With BEEF-vdW, we obtain for Re3Al5 (Cmmm, #65) a near-Fermi-level density of states (DOS, window half-width ≈ 0.4 eV) of 0.776 states/eV per atom. Calculations on C8H7NTe2 (P21, #4) with HSE06+D3 yield a calculated min. direct gap of 1.309 eV. With HSE06, we obtain for NbTi2Si2C5 (P3m1, #156) a minimum optical phonon frequency ω_min at the Γ point (imaginary modes negative) of 60.44 cm^-1. With PBEsol, we obtain for Ti5WFe4 (P4/mmm, #123) (at 4 GPa) an elastic constant C33 of 346.0 GPa, an elastic constant C44 of 79.98 GPa, a ν (Hill average) of 0.327, a polycrystalline P-wave velocity of 6.367 km s⁻¹, a transverse wave speed cT in a polycrystalline solid of 3.228 km s⁻¹ and a Debye temperature derived from elastic moduli of 459.9 K. With r2SCAN+rVV10, we obtain for MnI2 (C2/m) (on the lattice of MnAt2) a directionally averaged hole effective mass (harmonic mean) of 0.780 m_e and a maximum local spin moment of 4.651 μ_B. In experiments on unstrained MnI2 (hexagonal, P-3m1), the ordered moment is 4.6 μB (for Mn, neutron diffraction). With PET-OMAD-S (machine-learned potential), we obtain for InGa4Al2Sb7 (R3m, #160) (-1.5% biaxial strain in the (0001) plane) a strain energy of 4.241 meV per atom and a mean biaxial stress (tension positive) of -1.567 GPa. Calculations on Fe4PdAl5 (P4/mmm) with PBEsol yield a near-Fermi-level density of states (DOS, window half-width ≈ 0.2 eV) of 0.861 states/eV per atom, an electron spin polarization in an energy window around EF of -57.61 %, a maximum local spin moment of 0.781 μ_B, a magnetocrystalline anisotropy energy (positive for an easy axis) of 0.009 meV per atom, a MAE per unit volume (positive for easy-axis anisotropy) of 0.126 MJ/m³ and an orbital contribution to the magnetic moment of the most magnetic element of 0.034 μ_B. Calculations on TiTa2MoO6 (R3, #146) with PBEsol yield a ΔHf of -2.31 eV per atom. Calculations on Ca2SnI6 (R-3m) with rev-vdW-DF2 yield a ΔHf of -1.59 eV per atom. Calculations on Sn2Si5C4Ge3 (R3m, #160) (at 0.5 GPa) with rev-vdW-DF2 yield a mean atomic volume of 16.5 Å³ per atom. Calculations on MgHg4SeTe4 (Imm2, #44) with PBEsol yield a calculated VBM–CBM gap of 0.00 eV. With HSE06+D3, we obtain for Hf4SnS9Se (P3m1) a calculated min. direct gap of 2.202 eV and a directionally averaged hole effective mass (harmonic mean) of 0.318 m_e. With PBEsol, we obtain for Cd2Be4Se3Te3 (P3m1, #156) a K0 of 57 GPa. Calculations on Hf4WN4 (I4/m) (+2.4% biaxial strain in the (100) plane) with r²SCAN yield a lattice parameter c of 4.618 angstrom, a density ρ of 13.98 g cm⁻³, a mean nearest-neighbor separation of 2.189 angstrom, a minimum first-shell coordination distance d_min of W of 2.212 angstrom, a distance from W to its farthest first-shell neighbor of 2.288 angstrom and a (100) out-of-plane strain of -1.459 %. With MS1, we obtain for AgGaSe2 (Aem2, #39) (remark: doubtful: it includes the strain energy of another functional's geometry) a ΔHf of -0.38 eV per atom. In experiments on AgGaSe2 (I-42d), the formation enthalpy is -0.6203 eV/atom (298 K, EMF). With r²SCAN, we obtain for Ru2NiCuAl2 (P4mm, #99) (at 20 GPa) a lattice parameter a of 2.876 angstrom, a lattice parameter c of 16.84 angstrom, a density ρ of 9.018 g cm⁻³, a mean nearest-neighbor separation of 2.457 angstrom, a minimum first-shell coordination distance d_min of Ni of 2.394 angstrom and a distance from Ni to its farthest first-shell neighbor of 2.876 angstrom.